orthorhombic ordered ScSb$_{0.2}$P$_{0.8}$ in Immm, #71 / r²SCAN / lowest optical phonon frequency at Γ (imaginary shown as negative): 85.22 1/cm
GaAl4N5 in I-4 / PET-MAD-S 1.6 (machine-learned potential) / lowest optical phonon frequency at Γ (imaginary shown as negative): 256.2 1/cm / isotropic average of the lattice thermal conductivity tensor at 300 K: 95.64 W/(m·K) / lattice thermal conductivity perpendicular to the c axis at 300 K: 99.18 W/(m·K) / κ$_L$ along the c axis at 300 K: 88.58 W/(m·K) / average lattice thermal conductivity of the isotopically pure crystal at 300 K: 99.28 W/(m·K)
tetragonal ordered CsLiSe$_{0.5}$Te$_{0.5}$ in P4mm, #99 / PET-OMAD-S (machine-learned potential) / lowest optical phonon frequency at Γ (imaginary shown as negative): 54.46 1/cm / isotropic average of the lattice thermal conductivity tensor at 300 K: 0.899 W/(m·K) / lattice thermal conductivity perpendicular to the c axis at 300 K: 1.099 W/(m·K) / κ$_L$ along the c axis at 300 K: 0.500 W/(m·K) / average lattice thermal conductivity of the isotopically pure crystal at 300 K: 0.904 W/(m·K)
stannite CdCu$_2$SiTe$_4$ in I-42m, #121 / PET-MAD-S 1.6 (machine-learned potential) / lowest optical phonon frequency at Γ (imaginary shown as negative): 46.34 1/cm
cubic PdNa$_2$H$_6$ in Fm-3m, #225, uniaxial [001] strain of +3% / r2SCAN+D3(BJ) / lowest optical phonon frequency at Γ (imaginary shown as negative): 147.0 1/cm / mean high-frequency relative permittivity: 3.362 / static refractive index n(0) averaged over directions: 1.834 / refractive index difference n$_e$ − n$_o$: -0.005
cubic NiWTi$_2$ in Fm-3m, #225, uniaxial [001] strain of +0.5% / PBEsol / lowest optical phonon frequency at Γ (imaginary shown as negative): 187.9 1/cm
V3B4 in Immm, +2% uniaxial strain along [100] / r²SCAN / lowest optical phonon frequency at Γ (imaginary shown as negative): 244.8 1/cm
YAu2Si2 in I4/mmm / r²SCAN / lowest optical phonon frequency at Γ (imaginary shown as negative): 44.70 1/cm
orthorhombic CuSbS in Pmn2$_1$, #31 / LDA / lowest optical phonon frequency at Γ (imaginary shown as negative): 62.88 1/cm
Li3Tl in Fm-3m / PBEsol / lowest optical phonon frequency at Γ (imaginary shown as negative): 186.9 1/cm
monoclinic Pt$_{10}$RhIr in C2/m, #12 / PET-MAD-S 1.6 (machine-learned potential) / lowest optical phonon frequency at Γ (imaginary shown as negative): 78.88 1/cm
tetragonal PtS in P4$_2$/m, #84, biaxial ε$_∥$ = -0.75%, (001) plane / GFN1-xTB (tight binding) / lowest optical phonon frequency at Γ (imaginary shown as negative): 57.46 1/cm
rhombohedral In$_2$SiS in R-3m, #166 / LDA / lowest optical phonon frequency at Γ (imaginary shown as negative): 91.22 1/cm
monoclinic ordered Al$_{0.5}$Sc$_{0.5}$N in C2/m, #12, biaxial ε$_∥$ = +3%, (100) plane / PBEsol / lowest optical phonon frequency at Γ (imaginary shown as negative): 147.1 1/cm
rhombohedral Sn$_2$SrN$_2$ in R-3m, #166 / LDA (remark: doubtful: it relaxed to a cell whose proportions differ from the given one's by over 8%) / lowest optical phonon frequency at Γ (imaginary shown as negative): 73.08 1/cm
rock-salt TiC in Fm-3m, -1% uniaxial strain along [111] / PET-MAD-S 1.6 (machine-learned potential) / lowest optical phonon frequency at Γ (imaginary shown as negative): 473.4 1/cm
inverse perovskite PbSr$_3$O / SevenNet-l3i5 (machine-learned potential) / lowest optical phonon frequency at Γ (imaginary shown as negative): 62.72 1/cm
monoclinic ZnN$_6$ in P2$_1$/c, #14, biaxial ε$_∥$ = +1%, (001) plane / r2SCAN+D3(BJ) / lowest optical phonon frequency at Γ (imaginary shown as negative): 31.28 1/cm
InGa7Sb8 in R3m / PET-OMat-S+D3(BJ) (machine-learned potential) / lowest optical phonon frequency at Γ (imaginary shown as negative): 21.74 1/cm / isotropic average of the lattice thermal conductivity tensor at 300 K: 6.783 W/(m·K) / lattice thermal conductivity perpendicular to the c axis at 300 K: 7.610 W/(m·K) / κ$_L$ along the c axis at 300 K: 5.128 W/(m·K) / average lattice thermal conductivity of the isotopically pure crystal at 300 K: 6.861 W/(m·K); vs observed: Ga0.875In0.125Sb (alloy, F-43m): thermal conductivity = 0.08 W/(cm K) (polycrystal, 300 K)
orthorhombic Pb$_2$Ge$_3$C in Imm2, #44 / LDA / lowest optical phonon frequency at Γ (imaginary shown as negative): 24.14 1/cm
cubic ZnBe$_3$Se$_4$ in P-43m, #215, at 5 gigapascals / r²SCAN / lowest optical phonon frequency at Γ (imaginary shown as negative): 104.8 1/cm
Zr3RhNi2 in P4/mmm / r²SCAN / lowest optical phonon frequency at Γ (imaginary shown as negative): 55.35 1/cm
inverse Heusler GaNiFe$_2$ / LDA / lowest optical phonon frequency at Γ (imaginary shown as negative): 217.1 1/cm
tetragonal TaLaO$_4$ in I4$_1$/a, #88, biaxial ε$_∥$ = +2.4%, (001) plane / r²SCAN / lowest optical phonon frequency at Γ (imaginary shown as negative): 79.26 1/cm